Simulation summary

Formula, System, Functional, Remark, Energy relative to the polar Pca21 film [meV per formula unit]
"scandium-doped HfO2, monoclinic P21/c polymorph, 6.25% cation-site substitution, 1.56% of O sites vacant as compensation", "Hf30Sc2O63 SQS supercell, one configuration, matched to the polar phase's (001) plane at +1% biaxial strain, own lowest-energy orientation", HSE06 on r2SCAN+rVV10 geometries, not checked against measurements, -61.7
"gadolinium-doped Hf0.5Zr0.5O2, monoclinic P21/c polymorph, 12.5% cation-site substitution, 3.12% of O sites vacant as compensation", "Hf14Zr14Gd4O62 SQS supercell, one configuration, matched to the polar phase's (001) plane at 0% biaxial strain, own lowest-energy orientation", HSE06 on r2SCAN+rVV10 geometries, not checked against measurements, -26.0
"lutetium-doped Hf0.5Zr0.5O2, monoclinic P21/c polymorph, 6.25% cation-site substitution, 1.56% of O sites vacant as compensation", "Hf15Zr15Lu2O63 SQS supercell, one configuration, matched to the polar phase's (001) plane at 0% biaxial strain, own lowest-energy orientation", DFT (r2SCAN), not checked against measurements, -39.6
antipolar Pbca-ZrO2 with 6.25% of the host cations replaced by strontium and 3.12% of the oxygen sites left vacant to compensate, "Zr30Sr2O62 SQS supercell, one configuration, matched to the polar phase's (001) plane at -2% biaxial strain, own lowest-energy orientation", DFT (PBEsol), not checked against measurements, -49.3
Pca2₁ Hf0.5Zr0.5O2 with 12.5% Ti on the cation sites, "Hf14Zr14Ti4O64 SQS supercell, one configuration, matched to the polar phase's (111) plane at 0% biaxial strain, own lowest-energy orientation", r2SCAN+rVV10, not checked against measurements, 0.0
"lanthanum-doped ZrO2, monoclinic P21/c polymorph, 6.25% cation-site substitution, 1.56% of O sites vacant as compensation", "Zr30La2O63 SQS supercell, one configuration, matched to the polar phase's (001) plane at -2% biaxial strain, own lowest-energy orientation", DFT (r2SCAN), not checked against measurements, -14.2
O-deficient monoclinic ZrO2 (P21/c) with 1.56% of O sites vacant and uncompensated, "Zr32O63 cell, energetically most favorable orientation of this phase when held to the polar phase's (001) plane at -2% equibiaxial strain", DFT (r2SCAN), not checked against measurements, -35.5
polar Pca2₁ HfO2 with cation-site fractions of 6.25% Y and 6.25% Ta, "Hf28Y2Ta2O64 SQS supercell, one configuration, matched to the polar phase's (001) plane at -2% biaxial strain, own lowest-energy orientation", DFT (PBEsol), not checked against measurements, -22.7